{"compound": "RuSi", "space_group": "No. 221", "system": "(112)[1̄1̄1] shear loading, all other σ_ij = 0", "method": "r2SCAN", "remark": "past the first instability in r2SCAN", "minimum acoustic wave modulus ρv_min² (17.5% shear strain) [GPa]": 14.5}
{"compound": "amorphous In-Zn oxide (In:Zn = 1:5)", "system": "O atom (bonded to 1 In and 3 Zn; 2.94 Å from the defect) at an O vacancy (charge +2; the missing O was bonded to 1 In and 3 Zn; nearest metals Zn at 1.7 Å, Zn at 1.9 Å, Zn at 2.5 Å, In at 2.7 Å and Zn at 3.3 Å)", "method": "r2SCAN", "remark": "not checked against measurements; a learned potential made the glass; includes a lasting rearrangement of the glass; without the cell's charged background, about 0.2 eV higher per unit of positive charge; with the core hole its sign may differ", "O 1s BE shift (initial state only) vs. mean O BE of the defect-free film [eV]": 0.03, "initial-state O 1s core-level shift (CLS) from the same atom's binding energy in the pristine structure [eV]": 0.08}
{"compound": "antiparallel bilayer of H-WTe2 on SnS2 in AbC AcA stacking", "system": "stacking listed bottom to top, anions in uppercase, layers strained to a common in-plane lattice constant", "method": "HSE06-D3(BJ) on r2SCAN+rVV10 geometries", "remark": "not checked against measurements", "electrostatic potential of the top vacuum region relative to the bottom one [mV]": 132.5}
{"compound": "reaction 9 Cu(P(CH3)3)(acac)(g) + 13 Al(CH3)3(g) → Cu9Al4(s) + 9 Al(acac)(CH3)2(g) + 9 P(CH3)3(g) + 21 CH3(g)", "system": "acac: acetylacetonate", "method": "optB88-vdW//rev-vdW-DF2", "remark": "this method missed its lab check, putting depositions too far uphill", "reaction energy (electronic) [eV]": 13.70, "Gibbs reaction energy at 200 °C, all gases at 1 bar each [eV]": 2.33, "Gibbs reaction energy at 300 °C, all gases at 1 bar each [eV]": 0.37, "Gibbs reaction energy at 400 °C, all gases at 1 bar each [eV]": -1.56}